First-principles data

Calculations on an O atom (bonded to 2 In and 1 Zn; 3.59 Å from the defect) at an O vacancy holding one H (charge -1; as H on metal; the missing O was bonded to 1 In, 1 Ga and 1 Zn; nearest metals Zn at 1.6 Å, Ga at 2.0 Å, In at 2.5 Å, Ga at 3.2 Å and Zn at 3.7 Å) in a-InGaZnO₄ (low density, 4.75 g/cc) with r2SCAN (remark: not checked against measurements; a learned potential made the glass; metals trap two of the electrons, and in HSE06 such forms are almost never as stable as charge +1; without the cell's charged background, about 0.2 eV higher per unit of positive charge; with the core hole its sign may differ) yield an initial-state ΔBE(O 1s) vs. the O mean in the defect-free film of -0.55 eV and an initial-state O 1s core-level binding energy shift relative to the same atom in the defect-free structure of -0.13 eV.